Computed values

## LaMoO4Cl (Pc), (100) surface, on: cation
r2SCAN results
ΔE_ads(CO) at a metal/metalloid cation site: -0.40 eV
ΔE_ads(H2O) at a metal/metalloid cation site: -1.04 eV
ΔΔE_ads(CO − H2O) at a metal/metalloid ion site: 0.64 eV